First-principles data

Calculations on a nearest-neighbor O_i–Si_C pair in 4H-SiC (4H polytype, charge +1, spin 1/2, on the quasi-cubic site of C, about C1 symmetry, nucleus: Si with 4 C at 1.87 to 1.89 Å, 4.63 Å from the atom with the most spin) with PBEsol on HSE06 geometries (remark: this charge is never the stable one) yield a net spin on the atom (in its Voronoi cell) of 0.045 electrons.
Calculations on a nearest-neighbor Te_Si–Au_Si pair in Si (charge 0, spin 1/2, about Cs symmetry, nucleus: Si with 3 Si at 2.32 Å and 1 Au at 2.35 Å, 2.35 Å from the atom with the most spin) with r2SCAN on HSE06 geometries yield a net spin on the atom (in its Voronoi cell) of 0.008 electrons.
With DD-PBE0 on HSE06 geometries, we obtain for Ga on Si's site next to a vacancy of Si in zinc-blende SiGe (space group F-43m) (an ordered alloy, charge 0, spin 1/2, about C1 symmetry, nucleus: Si with 4 Ge at 2.39 to 2.42 Å, 6.0 Å from the atom with the most spin) a net spin on the atom (in its Voronoi cell) of 0.025 electrons.
Calculations on a nearest-neighbor Y_Hf–Y_Hf pair in ferroelectric orthorhombic HfO2 (charge -1, spin 1/2, about C1 symmetry, nucleus: Hf with 7 O at 2.05 to 2.21 Å, 2.12 Å from the atom with the most spin) with DD-PBE0 on HSE06 geometries (remark: this charge is never the stable one; the electron may be partly the host's own) yield a net spin on the atom (in its Voronoi cell) of -0.011 electrons.
With HSE, we obtain for Si on Hf's site next to Si on Hf's site in HfSiO4 (space group I41/amd) (charge +1, spin 1/2, about C1 symmetry, nucleus: Si with 4 O at 1.61 to 1.70 Å, 1.7 Å from the atom with the most spin) a net spin on the atom (in its Voronoi cell) of -0.004 electrons, a net s spin on the atom (in its PAW sphere) of -0.004 electrons, a net p spin on the atom (in its PAW sphere) of -0.009 electrons and a net d spin on the atom (in its PAW sphere) of 0.003 electrons.
Calculations on Sn on Ga's site next to interstitial H in zinc-blende GaAs (space group F-43m) (charge +1, spin 1/2, about C3v symmetry, nucleus: Sn with 4 As at 2.60 to 2.95 Å, part of the defect and with the most spin) with PBEsol on HSE06 geometries (remark: this charge is never the stable one) yield a net spin on the atom (in its Voronoi cell) of 0.253 electrons.
With r2SCAN on HSE06 geometries, we obtain for Ni on La's site in hexagonal La2O3 (space group P-3m1) (charge -1, spin 1, about C3v symmetry, nucleus: La with 7 O at 2.33 to 2.80 Å, 3.32 Å from the atom with the most spin, mean of 3 alike) a net spin on the atom (in its Voronoi cell) of -0.001 electrons.
Calculations on Ni_Sn in rutile SnO2 (charge -1, spin 3/2, about D2h symmetry, nucleus: Sn with 6 O at 2.04 to 2.09 Å, 3.15 Å from the atom with the most spin, mean of 2 alike) with HSE (remark: the ground state is unsure) yield a net spin on the atom (in its Voronoi cell) of -0.001 electrons, a net s spin on the atom (in its PAW sphere) of -0.003 electrons and a net d spin on the atom (in its PAW sphere) of 0.001 electrons.
With PBEsol on HSE06 geometries, we obtain for Pd_Ti in rutile TiO2 (charge +2, spin 1, about Cs symmetry, nucleus: Ti with 6 O at 1.81 to 2.14 Å, 2.14 Å from the atom with the most spin) (remark: a lower, rearranged state exists) a net spin on the atom (in its Voronoi cell) of -0.025 electrons.
Calculations on N on O's site next to interstitial F in monoclinic ZrO2 (space group P21/c) (charge -1, spin 1/2, on the O site with 3 Zr at a mean 2.09 Å, about C1 symmetry, nucleus: Zr with 6 O at 2.08 to 2.32 Å, 1 N at 2.12 Å and 1 F at 2.28 Å, 2.12 Å from the atom with the most spin) with r2SCAN on HSE06 geometries (remark: this charge is never the stable one) yield a net spin on the atom (in its Voronoi cell) of 0.006 electrons.
With PBEsol on HSE06 geometries, we obtain for Sb_Ga in GaP (charge -1, spin 1/2, about C3v symmetry, nucleus: P with 4 Ga at 2.36 to 2.37 Å, 3.85 Å from the atom with the most spin, mean of 3 alike) a net spin on the atom (in its Voronoi cell) of 0.013 electrons.